[r2SCAN+rVV10] W(110) (clean surface), reaction MoCl5 → MoCl4* + Cl* at a full inhibitor layer of 2,2,6,6-tetramethyl-3,5-heptanedione (enol) (bound by Hthd → C11H19O2* + ½ H2; 1.3 per nm²), less one molecule per cell,, surface cell area 1.48 nm² (remark: an unconfirmed saddle): interatomic distance between the reacting molybdenum and chlorine atoms at the transition state = 2.80 Å, interatomic distance between the reacting molybdenum and tungsten atoms at the transition state = 2.95 Å, interatomic distance between the reacting chlorine and tungsten atoms at the transition state = 3.44 Å